Crystal & Symmetry & Case & Method & Remark & Result \\
\hline
PtAl$_7$ & P$\bar{1}$ & - & TM & - & density of states within about 0.2 eV of the Fermi energy 0.330 states/eV per atom \\
NbNiAs & P$\bar{6}$2m & on the lattice of MoNiAs & HSE06 & - & density of states within about 0.2 eV of the Fermi energy 0.378 states/eV per atom \\
LaRu2RhB2 & Cmmm & - & r2SCAN & - & density of states within about 0.2 eV of the Fermi energy 0.454 states/eV per atom; directionally averaged bare plasma frequency 4.372 eV; direction-averaged ρλ 12.71 10⁻¹⁶ Ω m² \\
TaCu$_5$Al$_4$ & P4/mmm & - & HSEsol & - & density of states within about 0.2 eV of the Fermi energy 0.185 states/eV per atom \\
NbAgCu$_4$ & F$\bar{4}$3m & - & HSEsol & - & density of states within about 0.2 eV of the Fermi energy 0.306 states/eV per atom \\
YZrSn$_4$ & F$\bar{4}$3m & - & PBEsol & - & density of states within about 0.2 eV of the Fermi energy 1.069 states/eV per atom \\
ZrNi5 & Cmmm & +0.8% uniaxial strain along [010] & PBEsol & - & density of states within about 0.2 eV of the Fermi energy 1.022 states/eV per atom; energy difference ΔE with respect to the unstrained lattice 0.384 meV per atom; axial stress under uniaxial loading (tensile positive) 1.048 GPa \\
TiGa & P4/mmm & on the lattice of TiAl & r2SCAN & doubtful & density of states within about 0.2 eV of the Fermi energy 0.748 states/eV per atom \\
V3N & P6322 & on the lattice of Fe3N & PBEsol & - & density of states within about 0.2 eV of the Fermi energy 1.088 states/eV per atom \\
LaPdAg$_2$ & R3m & - & MN12-L & - & density of states within about 0.2 eV of the Fermi energy 0.484 states/eV per atom; mean carrier speed at the Fermi energy 5.231 10⁵ m/s \\
SrScAg$_5$ & I$\bar{4}$m2 & - & r2SCAN & - & density of states within about 0.2 eV of the Fermi energy 0.529 states/eV per atom \\
CuFeSe2 & P-4m2 & - & r2SCAN-L & not the ground state & density of states within about 0.2 eV of the Fermi energy 0.670 states/eV per atom; mean carrier speed at the Fermi energy 2.753 10⁵ m/s; spin polarization ratio near the Fermi energy -10.10 %; largest local spin magnetic moment μ$_{spin}$ 3.212 μB \\